Na6PbI8 [Fm-3m, #225] was studied in r²SCAN shifted to the HSE06 gap+SOC, where its zero-frequency electronic refractive index equals 2.01, its high-frequency relative permittivity equals 4.03, its real refractive index (589 nm) equals 2.11, its Vd equals 12, its E_onset (direct absorption, α = 1/μm) equals 3.52 eV and its theoretical E_onset − Eg equals 0.29 eV.
Within r²SCAN shifted to the HSE06 gap, Na4GaIr3S8 [R-3m, #166] is found to have a zero-frequency electronic refractive index of 2.70, a high-frequency relative permittivity of 7.28, a real refractive index (589 nm) of 2.94, a birefringence Δn at long wavelengths of 0.411, a double refraction for 589 nm light of 0.509 and an E_onset (direct absorption, α = 1/μm) of 2.33 eV.
Within r²SCAN+SOC, KAsH2 [Pmmn] is found to have a spin splitting ΔEVB of 0.00 meV, a valence-band spin-splitting constant of 0.00 eV Å, a conduction-band spin splitting of 0.00 meV and a spin-splitting coefficient αCB of 0.00 eV Å.
Ni3VSe2S2 [Cmm2, #35] was studied in r2SCAN meta-GGA, where its total magnetic moment per atom equals 0.37 μB per atom.
Within r²SCAN+rVV10, BiSc3Te2 [I4/mmm, #139] is found to have an unscreened plasma frequency of 4.34 eV, a Fermi-surface rms average of vF of 5.48 ×10⁵ m/s, a resistivity–mean free path product (ρλ) of 15.0 ×10⁻¹⁶ Ω m², a lowest plasma frequency ωp of 4.33 eV, a maximum plasma energy ħω_p of 4.35 eV and a ρλ along the most favorable axis of 14.9 ×10⁻¹⁶ Ω m².
Within r2SCAN meta-GGA, KBa2RhH8 [P-3m1, #164] is found to have an electron effective mass of 1.20 m_e.
Within r2SCAN meta-GGA, Ti3CoN [Cmcm, #63] is found to have a max. atomic-sphere spin moment ms of 0.82 μB.
KHC4O4Cl2 [P1, #1] was studied in r2SCAN meta-GGA, where its electron m* at 6° relative to the a axis equals 2.2 m_e, its electron effective mass at 16° from the b axis equals 8.7 m_e and its effective mass of electrons at an angle of 16° to the normal of the ab plane equals 40 m_e.
PtTi2Se6 [C2/m, #12] was studied in r²SCAN+rVV10, where its density of states at the Fermi level with spin-orbit coupling equals 0.07 per eV per atom.
KTc2O2F9 [P2/c, #13] was studied in r²SCAN+rVV10, where its mean atomic volume equals 13.4 Å³ per atom.
CsBiBr4 [P2_1/c, #14] was studied in r²SCAN+rVV10, where its average volume of cesium atoms by Bader partitioning equals 40.6 Å3, its average volume of bismuth atoms by Bader partitioning equals 22.3 Å3 and its average volume of bromine atoms by Bader partitioning equals 41.2 Å3.
CsMgBr3 [P6_3/mmc, #194] was studied in r²SCAN+rVV10 shifted to the HSE06 gap, where its E_onset (direct absorption, α = 1/μm) equals 5.75 eV, its theoretical E_onset − Eg equals 0.28 eV, its E_onset (direct absorption, α = 10/μm) equals 6.52 eV, its direct optical absorption coefficient α at λ = 589 nm equals 0.00 per μm and its limiting efficiency of a 0.5-micrometre-thick solar cell based on the direct absorption spectrum equals 0.0 %.